First-principles data

Mg at the Σ9 (221)[1-10] symmetric tilt grain boundary in bcc Mo, substituted for Mo, areal solute concentration 1.12 atoms/nm² / r²SCAN + Landauer transport (remark: this method missed its lab check on pure metals' clean boundaries; may not be converged) / change in specific resistance relative to the clean grain boundary: 0.006 fΩ m² / specific resistance (resistance × area): 0.899 fΩ m² / mean probability of electron backscattering at the interface: 51.8 % / Landauer conductance per unit area: 0.5763 ×10¹⁵ S/m²
beta-trisilicon tetranitride, interstitial H complexed with a vacant Si site, μ_tot(q = +1) = 0 μB, μ_tot(q = 0) = 1 μB, q = 0 in a metastable atomic configuration / HISS (remark: the same atoms are lower as another defect; such values missed their lab check) / lattice relaxation energy in charge state +1, starting from the relaxed structure of charge state 0: 1.56 eV / Huang–Rhys factor in charge state +1, starting from the geometry of charge state 0: 23 / effective phonon energy ħΩ in charge state +1, along the +1/0 configuration coordinate: 63 meV / lattice relaxation energy in charge state 0, starting from the relaxed structure of charge state +1: 1.39 eV / Huang–Rhys factor in charge state 0, starting from the geometry of charge state +1: 19 / effective phonon energy ħΩ in charge state 0, along the +1/0 configuration coordinate: 69 meV
the reaction SiH4* → SiH3* + H* on Ni/Si-terminated NiSi(111) precovered with 8.6 CO per nm², 1.16 nm² cell / harmonic transition-state theory on RPBE//rev-vdW-DF2 (remark: the surface itself rearranges; the layer rearranges into a higher form than its reference, and a lower one may exist; the barrier may be too low, as DFT didn't follow the whole path; the reactant is unbound in this method, so this means little) / log10 k_fwd (s⁻¹) at 200 °C: -6.9 / log10 k_fwd (s⁻¹) at 300 °C: -3.8 / log10 k_fwd (s⁻¹) at 400 °C: -1.5
amorphous 1:3:6 indium-gallium-zinc oxide, O atom (neighbours Ga at 1.80 Å (which has 4 O), Zn at 1.94 Å (4 O), Zn at 1.99 Å (4 O)), melt-quench model no. 7, without defects, 1 eV smearing, energy calibration from the experimental ZnO peak position / LAK with a full core hole on r²SCAN geometries (remark: not checked against measurements; a learned potential made the glass) / oxygen K-edge photoabsorption cross section at peak 1 of 2: 1.10 Mb / maximum cross-section σ_max of O K-edge absorption peak 2 of 2: 0.42 Mb
single Ru adatom on a pseudomorphic Ru monolayer on W(110) / RPBE (remark: the same calculation in r2SCAN+rVV10 missed its lab check on metal adatoms; the clean slab's structure differs between functionals; the added element's arrangement is assumed) / energy of adsorption from the free atom (negative for stable adsorption): -4.782 eV
AlN (aluminium nitride), Re-on-Al substitution, μ_tot(q = -1) = 5 μB, μ_tot(q = -2) = 4 μB, q = -2 in a metastable atomic configuration / DFT-r2SCAN (remark: such values missed their lab check) / photoluminescence linewidth at 0 K for recombination of a valence-band hole with the defect in charge state -2: 0.44 eV
rutile (titanium(IV) oxide), Pt-on-Ti substitution, total magnetic moment 1 μB for q = +1 and 0 μB for q = 0 / DD-r²SCAN (remark: depends on the cell's size; such values missed their lab check) / emission FWHM at 0 K for electron capture in charge state +1: 0.49 eV
MeSH adsorbed on bare monoclinic HfO2(-111), molecular adsorption, coverage 0.76 nm⁻² / RPBE-D3//r²SCAN+rVV10 (remark: not checked against measurements; at best metastable, as a reacted form is lower in r2SCAN+rVV10) / adsorbate binding energy E_b (more negative = stronger binding): -0.94 eV
free sheet of graphene, one impact of a neutral 25 eV Kr atom, incident along the normal, on a line that passes 1.10 Å from C at the top and 1.11 Å from C at the top, slab at 0 K / r²SCAN molecular dynamics (remark: not checked against measurements; one trajectory, not a mean) / substrate broken-bond count (final state): 0.00
low-cristobalite SiO2(101) (single-silanol coverage: 4.9 nm⁻²), band of the antisymmetric deformation of CH3 bonded to N (12 modes per cell) at the reacting site after the step Zr-O-H* + Hf(NMe2)4 → Zr-O-Hf(NMe2)3* + HNMe2 (earlier: ZrCl4 binds at O-H and loses Cl as HCl, then H2O replaces the grafted group's Cl with OH, releasing HCl (three times)), A_cell = 1.6 nm² / r²SCAN+rVV10 (remark: such values missed their lab check in r2SCAN+rVV10; the product may have lower forms) / lowest harmonic normal-mode frequency within the band: 1442 cm^-1 / harmonic wave number of the uppermost mode in the band: 1512 cm^-1
reactant complex of the gas-phase ligand exchange Zr(N(CH3)2)4 + SiH2Cl2 → Zr(N(CH3)2)3Cl + SiH2ClN(CH3)2, singlet spin state / r²SCAN-D4//ωB97X-D3(BJ) (remark: not checked against measurements) / enthalpy at 298 K with respect to the infinitely separated reactants: -39.6 kJ/mol
amorphous In-Ga mixed oxide with a molar In-to-Ga ratio of 1:2, O atom (bonded to 2 In and 1 Ga; 3.30 Å from the defect) at interstitial H (charge +1; as a hydroxyl; nearest metals Ga at 2.4 Å, In at 2.6 Å, In at 2.7 Å, In at 3.0 Å and Ga at 3.1 Å) / HSE06 on r²SCAN geometries (remark: such values missed their lab check; a learned potential made the glass) / electric quadrupole coupling constant C_Q of the O-17 nucleus: 5.66 MHz
atomic hydrogen on Rh(111) at a preadsorbed hfac coverage of 1.9 nm⁻², 1.57 nm² cell, hfac: hexafluoroacetylacetonate / rev-vdW-DF2 / shortest H–Rh bond length between adsorbate and surface: 1.83 Å
wurtzite ZnO (P63mc), Mo on Zn's site, charge +3, spin 1/2, about Cs symmetry, nucleus: Zn with 4 O at 1.95 to 2.09 Å, 3.46 Å from the atom with the most spin, mean of 2 alike / DD-PBE0 on HSE06 geometries / C_Q(⁶⁷Zn): 18.7 MHz / spin-up minus spin-down electron count in the atom's Voronoi cell: 0.005 electrons
3-layer stack of α-In2Se3-type In2S3 (fourfold side down) in AbBcA BaAcB AbBcA stacking, atomic planes listed from the bottom, A/B/C for anions and a/b/c for cations / optB86b-vdW (remark: not checked against measurements; rough, as the gap is nearly or fully closed) / E_VBM − E_vac (top side): -7.162 eV / E_CBM w.r.t. the vacuum above the top surface: -7.205 eV
cation-codoped polar orthorhombic HfO2 containing Mg (3.12% of cation sites) and Nb (6.25% of cation sites), zero stress, single Hf29Nb2MgO64 SQS, single domain, axis 1 ∥ long axis, axis 3 ∥ P (fluorite reference) / DFT-r2SCAN (remark: not checked against measurements) / piezoelectric constant e33: -1.32 C m⁻² / piezoelectric constant e31: -2.13 C m⁻² / piezoelectric constant e32: -1.55 C m⁻² / piezoelectric constant e15: -0.34 C m⁻² / piezoelectric constant e24: 0.65 C m⁻²
Si (elemental silicon), Zn on a lattice site complexed with Zn on a lattice site, ground-state structure at each charge state q / DFT-r2SCAN / min eig(P_ij), elastic dipole tensor, q = -2, E_F − E_VBM = 0 (positive for expansion): -5.8 eV / elastic dipole tensor, middle principal component, q = -2, E_F at VBM, positive if the defect expands the lattice: 7.7 eV / elastic dipole tensor, max. principal value (q = -2, E_F at VBM, > 0 for expansion): 7.7 eV
aqueous complex formation ([Ba(H2O)9]^2+ + H3SiO4^- = [Ba(H3SiO4)(H2O)8]^+ + H2O), ligand, in any protonation state: silicate / ωB97M-V/SMD//B3LYP-D4 with no outer waters (remark: this method missed its lab check; the method's mean absolute error on like measurements is 9.3 log units) / log10 of the stability constant at 25 °C: 3.3 / Δ_rG° at 25 °C: -19.0 kJ/mol
m-zirconium(IV) oxide, vacant O site complexed with a Cl-on-O substitution, charge 0, spin 1/2, on the O site with 3 Zr at a mean 2.09 Å and the O site with 3 Zr at a mean 2.09 Å, about C1 symmetry, nucleus: Zr with 7 O at 2.06 to 2.25 Å, 3.36 Å from the atom with the most spin / DFT-HSE06 / spin-up minus spin-down electron count in the atom's Voronoi cell: 0.019 electrons / s-projected spin magnetization within the atom's PAW sphere: 0.002 electrons / d contribution to the site's PAW-sphere spin magnetisation: 0.015 electrons
CO on Si-precovered (15.7 nm⁻²), Si-terminated TaSi2(10-12), lateral cell area: 1.53 nm² / rev-vdW-DF2 (remark: an adsorbed state may be short-lived; the layer has a lower arrangement that the search missed; the layer is metastable) / Bader net charge Q_ads: -1.09 e / ΔΦ_ads: 0.30 eV / highest adsorbate normal-mode frequency (harmonic approximation): 1678 cm^-1
interstitial fluorine (F) at the coincident interface between bilayer graphene and NiAl(110), one solute in every 1.04 nm², 9:20 surface cells coincident, 30° twist, graphene lattice strained by 0.8% and -1.2% / r²SCAN+rVV10 (remark: not checked against measurements; an idealized interface, with no sites tried inside the graphene) / free-surface segregation energy from an interstitial site in bulk NiAl (negative if bound) (solute on the graphene fracture surface): -0.75 eV
HfZrO4 (Pc), Ga on Hf's site next to Y on Zr's site, polar orthorhombic phase, Hf and Zr in alternate (001) planes, charge -1, spin 1/2, about C1 symmetry, nucleus: Y with 8 O at 2.13 to 3.05 Å, part of the defect, 2.42 Å from the atom with the most spin / DFT-HSE06 (remark: this charge is never the stable one) / spin-up minus spin-down electron count in the atom's Voronoi cell: -0.003 electrons / p-orbital spin population in the atom's PAW sphere: -0.001 electrons / d contribution to the site's PAW-sphere spin magnetisation: -0.004 electrons
Pt_5 cluster on monolayer MoTe2, most stable configuration found, no reaction with the surface / DFT-PBEsol (remark: the same calculation in r2SCAN+rVV10 missed its lab check; the program warned about an electronic state) / average energy per atom needed to remove all atoms of the cluster from the surface to vacuum as free atoms: 4.56 eV
α-AlF3(11-20), reaction Al* + 3 F* + 3 Ga(NMe2)3(g) → Al vacancy + Al(NMe2)3(g) + 3 GaF(NMe2)2(g) at a top Al atom (originally bonded to 5 F), 1.39 nm² cell / RPBE//r²SCAN+rVV10 (remark: r2SCAN+rVV10 missed its lab check on which materials etch) / overall ΔE per removed atom: 2.89 eV